With DFT-HSE06, we obtain for the Na2SrCoO4 (100) surface (I-4, No. 82) (t_film = 8.5 Å) a net magnetic moment μ of 0.4 μB per atom.
With DFT-r2SCAN, we obtain for β1-K2UF6 a net magnetic moment μ of 0.2 μB per atom.
With DFT-PBEsol, we obtain for the Hf5MnFe4 (110) surface (P4/mmm, No. 123) (t_film = 6.6 Å) a net magnetic moment μ of 0.4 μB per atom.
With DFT-r2SCAN, we obtain for the Y2FeC2 (001) surface (C2/m, No. 12) (t_film = 22.5 Å) a net magnetic moment μ of 0.2 μB per atom.
With DFT-r2SCAN, we obtain for the double perovskite Sr2CeIrO6 (010) surface (t_film = 5.8 Å) a net magnetic moment μ of 0.1 μB per atom.
With HISS, we obtain for the (001) surface of VNbO4 (I41/a) (7.6 Å film) a net magnetic moment μ of 0.3 μB per atom.
Calculations on RbFeO6I (P312) with DFT-HSE06 yield a net magnetic moment μ of 0.2 μB per atom.
With SOGGA, we obtain for the HfRuFeGa (110) surface (F-43m, No. 216) (t_film = 8.6 Å) a net magnetic moment μ of 0.3 μB per atom.
Calculations on NiC2N2S2 (C2/m, No. 12) with mBJ yield a net magnetic moment μ of 0.3 μB per atom.
With DFT-PBEsol, we obtain for the FeRhAl2 (110) surface (P4/mmm, No. 123) (t_film = 4.1 Å) a net magnetic moment μ of 0.5 μB per atom.
Calculations on Fe6In2Sn3Pb (Imm2) with r2SCAN+rVV10 (remark: not the ground state) yield a net magnetic moment μ of 1.1 μB per atom.
Calculations on a slab model of the (10-11) surface of Fe3SnGe (thickness ≈ 8 Å, indices referred to the ordered cell, Ru substituted for the outermost Fe) with DFT-HSE06 yield a net magnetic moment μ of 1.4 μB per atom.